First-principles data

1. Zr<sub>5</sub>TaRu<sub>8</sub>Ga<sub>2</sub> in P2/m, #10: rev-vdW-DF2 calculated band gap 0.00 eV
2. HfIr<sub>2</sub>Zn (1 1 0) surface in Fm-3m, #225, 11.0 Å thick film: HSE06 calculated band gap 0.00 eV
3. NiSn<sub>3</sub> (0001) surface in P6<sub>3</sub>/m, #176, 7.9 Å thick film: BLYP calculated band gap 0.00 eV
4. Hf3ZrN in Pm-3m: WC calculated band gap 0.00 eV
5. Ga2Al2N3P in R3m: r²SCAN calculated band gap 0.00 eV
6. W<sub>2</sub>RuNi<sub>2</sub>Si<sub>4</sub> in P3m1, #156: HISS calculated band gap 0.00 eV
7. RhAsS in Pmn2<sub>1</sub>, #31: PBEsol+DMFT calculated band gap 0.36 eV; vs experiment: RhAsS (phase not stated): band gap = 1.2 eV
8. Au4CuGa in Cmmm, (010) surface, 21.7 Å film: HSE06 calculated band gap 0.00 eV
9. MnGaSn, (001) slab, approximately 12 Å thick: HISS calculated band gap 0.00 eV
10. ZrRu<sub>2</sub>SiGe in I4mm, #107: HSE06 calculated band gap 0.00 eV
11. In3Te2, (11-20) film, about 9 Å thick, with Al for the outermost In: GGA-PBEsol calculated band gap 0.00 eV
12. PtNiZn<sub>3</sub> (0 0 1) surface in C2/c, #15, 4.3 Å thick film: HSE12s+SOC calculated band gap 0.00 eV
13. Y4SnC2Bi in P-6m2, (11-20) surface, 3.6 Å film: r2SCAN+D3(BJ)-ATM calculated band gap 0.00 eV
14. strontium metavanadate in C2/m, #12: HSE06 calculated band gap 3.81 eV
15. LaScV<sub>2</sub>O<sub>8</sub> in I-4m2, #119: HSE06 calculated band gap 4.36 eV
16. Fe<sub>3</sub>Co<sub>2</sub>Pd (1 1 0) surface in P4/mmm, #123, 7.7 Å thick film: rMS-RPBEl calculated band gap 0.00 eV
17. MgHfSn<sub>2</sub> (11-20) surface in R-3m, #166, 8.3 Å thick film: MVS calculated band gap 0.00 eV
18. V6CrOsRu4 in Immm: HSE06 calculated band gap 0.00 eV
19. bismuth selenide in P2<sub>1</sub>/m, #11: GGA-PBEsol calculated band gap 0.83 eV; vs experiment: Bi2Se3 (tetradymite, R-3m): band gap = 0.27 eV (298 K)
20. MgCo<sub>2</sub>B<sub>2</sub> (1 0 0) surface in I4/mmm, #139, 6.9 Å thick film: r²SCAN calculated band gap 0.00 eV
21. SnAu<sub>2</sub>InBi in P3m1, #156: r2SCAN+D3(BJ)-ATM calculated band gap 0.00 eV
22. Mg5Rh6Si in Cmmm, (010) surface, 19.3 Å film: SOGGA calculated band gap 0.00 eV
23. ordered Zr<sub>0.75</sub>Ti<sub>0.25</sub>Se<sub>0.5</sub>Te<sub>1.5</sub> in P2/m, #10, 2D slab, 1L: HSE06+D3(BJ) calculated band gap 0.00 eV
24. LuSn<sub>2</sub>, (001) slab, t ≈ 8 Å, outermost Lu atoms replaced with Y: LDA calculated band gap 0.00 eV